tetragonal Ba-Cu-Bi compound BaCuBi (space group No. 109) by HISS (remark: doubtful) → calculated band gap 0.47 eV
MgLa2FeSe5S (space group P1) by DFT-HSE06 → calculated band gap 0.00 eV
trigonal Pd2NiTe6 (palladium nickel telluride) (space group No. 162) by SOGGA → calculated band gap 0.00 eV
orthorhombic Sc3GeTe2(001) surface (space group No. 70), 12.0 Å film by DFT-r2SCAN → calculated band gap 0.00 eV